With r2SCAN+rVV10, we obtain for C16H10Br12 (P-1) a stiffness coefficient c45 of -0.9 GPa, a stiffness coefficient c46 of 0.7 GPa and a stiffness coefficient c56 of -0.2 GPa.

Calculations on Ba2GeTe3 (C2/c) with r2SCAN+rVV10 shifted to the HSE06 gap yield a zero-frequency electronic refractive index of 2.77, an optical permittivity ε_opt of 7.68, a n at 589 nm of 3.18, a long-wavelength Δn of 0.280, a birefringence value (Δn) at λ = 589 nm of 0.468 and an optical absorption edge at 1 μm⁻¹ (direct transitions only) of 2.67 eV.

With DFT-r2SCAN, we obtain for Rh6Zn5Si (Immm) a distance between the nearest rhodium and silicon atoms of 2.48 Å and a distance between the nearest rhodium and zinc atoms of 2.54 Å.

With DFT-r2SCAN, we obtain for Cs2Cr2O7 (C2/c) a Cs 5p electron count per atom (filled states) of 5.9, a mean energy of the filled cesium 5p states measured from the valence band edge of -5.47 eV, a Cr 3d electron count per atom (filled states) of 3.9, a mean energy of the filled chromium 3d states measured from the valence band edge of -3.25 eV, an O 2p electron count per atom (filled states) of 4.7 and a mean energy of the filled oxygen 2p states measured from the valence band edge of -1.77 eV.

Calculations on SrInGe (P63/mmc) with DFT-r2SCAN (remark: metallic, and in good metals electrons carry most of the heat) yield a Pugh's ratio B/G of 1.54, a compressional wave velocity of 3.82 km s⁻¹, a transverse wave speed c_T of 2.25 km s⁻¹, a Debye sound velocity v_D of 2.50 km s⁻¹, a T_Debye of 244 K and a minimum phonon thermal conductivity of 0.50 W m-1 K-1.

Calculations on ZnSeO3 (P21/c) with DFT-r2SCAN yield a shear elastic modulus of 22.5 GPa, a tensile modulus of 58.6 GPa, a transverse contraction ratio of 0.30, a mass per unit volume of 4.48 g/cm3, a bulk modulus B of 45.5 GPa and a universal anisotropy index A^U of 1.8. In the lab, ZnSeO3 (α) shows a density of 3.94 g/cm³.

With DFT-r2SCAN, we obtain for Ba2Sr6Ca (C2/m) a Ba 5p electron count per atom (filled states) of 6.0 and a DOS-weighted average of E − E_F over occupied Ba 5p states of -14.62 eV.

Calculations on ZrPd5As (P4/mmm) with DFT-r2SCAN yield a density of states at the Fermi level of 0.37 per eV per atom.

Calculations on cubic terbium trihydride with DFT-r2SCAN yield a density of states at the Fermi level of 0.061 per eV per atom.

With DFT-r2SCAN, we obtain for NiRhS4 (P2_1/c) an avg. Bader charge (Ni) of 0.71 e, an avg. Bader charge (Rh) of 0.51 e and an avg. Bader charge (S) of -0.31 e.

Calculations on C5H9N3 (P2_12_12_1) with r2SCAN+rVV10 yield a C 2p electron count per atom (filled states) of 2.8, a mean energy of the filled carbon 2p states measured from the valence band edge of -6.06 eV, a H 1s electron count per atom (filled states) of 0.6, a mean energy of the filled hydrogen 1s states measured from the valence band edge of -6.49 eV, a N 2p electron count per atom (filled states) of 3.6 and a mean energy of the filled nitrogen 2p states measured from the valence band edge of -5.40 eV.

With DFT-r2SCAN, we obtain for Na3Sc2SbS6 (C2/m) a distance between the nearest scandium and sulfur atoms of 2.61 Å, a distance between the nearest antimony and sulfur atoms of 2.72 Å and a distance between the nearest sodium and sulfur atoms of 2.82 Å.

Calculations on manganese mononitride (P-1) with DFT-r2SCAN yield a formation energy relative to the convex hull of 68 meV/atom, a cohesive energy per atom of 4.53 eV per atom and a mass per unit volume of 5.06 g/cm3.

With DFT-HSE06, we obtain for Ba2MnSnTe5 (Cmc2_1) a computed energy gap of 0.34 eV.

Calculations on Cs5Au3F (I4/mcm) with DFT-r2SCAN yield a maximum ρλ over the transport axes of 77.3 ×10⁻¹⁶ Ω m².

With r2SCAN+rVV10, we obtain for ordered Ba0.25Sr0.75Cl2 (Pm-3m) an energy separation between the two highest valence bands of 0.00 eV.